First-principles data

| compound | space group | method | result |
|---|---|---|---|
| In3Al4As7 | R3m | DFT-r2SCAN | calculated smallest direct gap 1.183 eV |
| ZrZnSb$_2$ | Amm2 | SCAN | density of states within about 0.2 eV of the Fermi level 0.550 states/eV per atom |